DFT results

compound	symmetry	method	volume [Å³ per atom]
Zr4PbC3	P63/mmc	r2SCAN meta-GGA	15.8
CsTa5W4Si18N36	P-6, hexagonal	DFT (PBEsol)	13.5